[hybrid DFT (HSE06)] AlCuTa in I4mm: calculated band gap = 0.0 eV
[DFT-PBEsol] SnVZr in P4/nmm: lowest optical phonon at the zone centre (negative if imaginary) = 79.37 cm⁻¹